* LaNi₂SnAs (P4/nmm, tetragonal): r2SCAN 5d-projected electron count per La site in the occupied bands 2.3, La 5d-band center vs. EF (occupied states) -2.71 eV, 4f-projected electron count per La site in the occupied bands 0.2, La 4f-band center vs. EF (occupied states) -1.80 eV, 3d-projected electron count per Ni site in the occupied bands 8.9, Ni 3d-band center vs. EF (occupied states) -1.83 eV